HSE06 gives a neutral titanium-site vacancy (V_{Ti}) in Ga2Ti2O7 (P21/c, #14) (44-atom cell, chemical potentials of the pure elements) (remark: doubtful: it includes the strain energy of another functional's geometry) a formation enthalpy of 13.61 eV. r2SCAN+rVV10 gives a neutral manganese-site vacancy (v_{Mn}) in ZrVMn4 (F-43m, #216) (24-atom cell, chemical potentials of the pure elements) (remark: doubtful) a formation enthalpy of 2.17 eV. r2SCAN gives a neutral K interstitial in RbKZnGe (Amm2) (32-atom cell, from the pure elements) a formation enthalpy of 1.60 eV. HSE06 gives a neutral scandium-on-aluminum antisite defect (Sc_{Al}) in YScAlInN4 (P2/m, #10) (32-atom cell, chemical potentials of the pure elements) (remark: doubtful: it includes the strain energy of another functional's geometry) a formation enthalpy of -1.99 eV. PBEsol predicts that a neutral aluminum-site vacancy (V_{Al}) (site 3 of 9) in InAl9Sb10 (P1, #1) (40-atom cell, chemical potentials of the pure elements) (remark: doubtful) has a formation enthalpy of 2.36 eV. HSE06 predicts that a neutral platinum-on-tin antisite defect (Pt_{Sn}) in LuPtSn (P31m, #157) (27-atom cell, chemical potentials of the pure elements) (remark: doubtful: it includes the strain energy of another functional's geometry) has a formation enthalpy of 0.30 eV. PBEsol+D3 predicts that a neutral magnesium-site vacancy (V_{Mg}) (site 4 of 4) in Mg4CdTe5 (Cm, #8) (30-atom cell, chemical potentials of the pure elements) (remark: doubtful: it includes the strain energy of another functional's geometry) has a formation enthalpy of 4.11 eV. HSE06 predicts that a neutral gold-site vacancy (V_{Au}) (site 2 of 3) in Ca2Au4Ga3Sn (P-4m2, #115) (30-atom cell, chemical potentials of the pure elements) (remark: doubtful: it includes the strain energy of another functional's geometry) has a formation enthalpy of 0.98 eV.